Simulation summary

Task: estimate the DFT (r2SCAN) result for Y2Zn3 (Cmcm).
Answer: plasma frequency 3.93 eV, rms Fermi velocity 4.36 ×10⁵ m/s, resistivity times mean free path 14.8 ×10⁻¹⁶ Ω m², lowest plasma frequency 2.66 eV, highest plasma frequency 4.91 eV and resistivity times mean free path along best axis 9.88 ×10⁻¹⁶ Ω m²

Q: What does r2SCAN+rVV10 give for AgMgTe2 (Amm2)?
A: The wavelength (dip in reflectance) is 500 nm and the reflectance (dip in reflectance) is 15 %.

Task: estimate the DFT (r2SCAN) result for TaNi2Au (I-4m2).
Answer: nearest neighbours (Ni–Au) 2.61 Å and nearest neighbours (Ta–Ni) 2.61 Å

Task: estimate the r2SCAN+rVV10 result for TlAg2AsSe4 (I222).
Answer: band centre from the Fermi level (filled shells, As 4s) -13.54 eV, electrons per atom (filled shells, As 4p) 2.9, electrons per atom (filled shells, Se 4p) 4.5 and band centre from the Fermi level (filled shells, Se 4p) -3.58 eV

Q: What does DFT (r2SCAN) give for YPdAuZn (R3m)?
A: The field gradient Vzz (Zn) is 6.94 ×10²¹ V/m², the field gradient's asymmetry (Zn) is 0.00, the quadrupole coupling size (Zn) is 20.5 MHz and the highest NQR line (Zn) is 6.14 MHz.

Task: estimate the DFT (r2SCAN) result for YPd2Au (P4/mmm).
Answer: absorption of a small sphere in water (400 to 700 nm) 12 μm²/μm³ and absorption of a small sphere in water (700 to 1350 nm) 3.4 μm²/μm³

Task: estimate the DFT (r2SCAN) result for TiP2S6 (Fdd2).
Answer: energy above hull 0.0 meV/atom, cohesive energy 3.94 eV/atom and density 2.12 g/cm³

Task: estimate the DFT (r2SCAN) result for BaPt2InSn (P2_1/m).
Answer: unscreened plasma energy of free electrons 3.84 eV, least unscreened plasma energy over polarisations 3.17 eV, lowest plasmon 11.44 eV, plasmonic quality −ε1/ε2 at 633 nm 0.46, sunlight absorbed by an opaque piece 39 % and daylight through a 10 nm film 34 %

Task: estimate the r2SCAN+U+rVV10 result for ZrTiBr4 (Cm).
Answer: field gradient Vzz (Zr) 2.91 ×10²¹ V/m², field gradient's asymmetry (Zr) 0.52, quadrupole coupling size (Zr) 12.4 MHz, highest NQR line (Zr) 3.54 MHz, field gradient Vzz (Ti) 3.03 ×10²¹ V/m² and field gradient's asymmetry (Ti) 0.06

Q: What does DFT (r2SCAN) give for Nd3O3(PO4) (C2/m)?
A: The volume is 15 Å³ per atom.

Task: estimate the DFT (r2SCAN) result for FePS3 (P-1).
Answer: mean field temperature 941 K, Curie Weiss temperature 670 K, magnon bandwidth 232 meV and fastest magnon speed 14 km/s
As measured, FePS3 (C2/m) has a Curie-Weiss temperature of 104 K.

Q: What does DFT (r2SCAN) give for YMgSi (Pnma)?
A: The states at the Fermi level is 0.49 per eV per atom.

Q: What does DFT (r2SCAN) give for Ca2ScAlO (P4/mmm)?
A: The colour CIELAB (L*) is 77, the colour CIELAB (a*) is 1, the colour CIELAB (b*) is 6 and the colour CIELAB (C*) is 7.

Task: estimate the DFT (r2SCAN) result for Ti2Ni2SnSb (R3m).
Answer: elastic constant (C11) 235 GPa, elastic constant (C12) 88.7 GPa, elastic constant (C13) 89.3 GPa, elastic constant (C33) 234 GPa, elastic constant (C44) 74.5 GPa and elastic constant (C14) 1.7 GPa

Task: estimate the r2SCAN+rVV10 result for Cs3NbBr7 (Cm).
Answer: nearest neighbours (Nb–Br) 2.56 Å and nearest neighbours (Cs–Br) 3.53 Å

Task: estimate the DFT (r2SCAN) result for KBeP3O9 (P2_12_12_1).
Answer: electrons per atom (filled shells, K 3p) 6.0, band centre from the valence band top (filled shells, K 3p) -10.23 eV, electrons per atom (filled shells, P 3p) 1.2, band centre from the valence band top (filled shells, P 3p) -5.59 eV, electrons per atom (filled shells, O 2p) 5.0 and band centre from the valence band top (filled shells, O 2p) -2.84 eV